Simulation summary

According to a collision-limit estimate on CCSD(T)//PBE0-D3(BJ), the gas-phase reaction Hf(SiH3)Cl3 → Hf(SiH3)Cl2 + Cl (remark: not checked against measurements) has a log10(k∞,max/s⁻¹) at 200 °C of -39.9, a log10(k∞,max/s⁻¹) at 300 °C of -29.8 and a log10(k∞,max/s⁻¹) at 400 °C of -22.7. According to a collision-limit estimate on CCSD(T)//PBE0-D3(BJ), the gas-phase reaction SnMe2(NMe2)2 → SnMe(NMe2)2 + Me (remark: not checked against measurements) has a log10(k∞,max/s⁻¹) at 200 °C of -11.8, a log10(k∞,max/s⁻¹) at 300 °C of -6.5 and a log10(k∞,max/s⁻¹) at 400 °C of -2.8. According to a collision-limit estimate on PBE0-D3(BJ), the gas-phase reaction Ta(OH)2 → Ta(OH) + OH (remark: not checked against measurements; a ground state's spin is unsure; spin-orbit coupling is treated only roughly) has a log10(k∞,max/s⁻¹) at 200 °C of -43.5, a log10(k∞,max/s⁻¹) at 300 °C of -32.9 and a log10(k∞,max/s⁻¹) at 400 °C of -25.5. At the a collision-limit estimate on PBE0-D3(BJ) level, the gas-phase reaction B(SMe)3 → B(SMe)2 + SMe (remark: not checked against measurements) shows a log10(k∞,max/s⁻¹) at 200 °C of -24.3, a log10(k∞,max/s⁻¹) at 300 °C of -16.6 and a log10(k∞,max/s⁻¹) at 400 °C of -11.2. According to a collision-limit estimate on ωB97M(2)//PBE0-D3(BJ), the gas-phase reaction In(OEt) → In + OEt (remark: not checked against measurements; spin-orbit coupling is treated only roughly) has a log10(k∞,max/s⁻¹) at 200 °C of -20.8, a log10(k∞,max/s⁻¹) at 300 °C of -14.2 and a log10(k∞,max/s⁻¹) at 400 °C of -9.6. According to a collision-limit estimate on ωB97M(2)//PBE0-D3(BJ), the gas-phase reaction WCl5(OH) → WCl4(OH) + Cl (remark: not checked against measurements) has a log10(k∞,max/s⁻¹) at 200 °C of -5.5, a log10(k∞,max/s⁻¹) at 300 °C of -1.6 and a log10(k∞,max/s⁻¹) at 400 °C of 1.2. According to a collision-limit estimate on CCSD(T)//PBE0-D3(BJ), the gas-phase reaction Mg(iPr)Cl → MgCl + iPr (remark: not checked against measurements) has a log10(k∞,max/s⁻¹) at 200 °C of -5.6, a log10(k∞,max/s⁻¹) at 300 °C of -1.5 and a log10(k∞,max/s⁻¹) at 400 °C of 1.5. At the a collision-limit estimate on ωB97M-V//PBE0-D3(BJ) level, the gas-phase reaction AlH3(AsH3) → AlH3 + AsH3 (remark: not checked against measurements) shows a log10(k∞,max/s⁻¹) at 200 °C of 11.4, a log10(k∞,max/s⁻¹) at 300 °C of 12.2 and a log10(k∞,max/s⁻¹) at 400 °C of 12.7.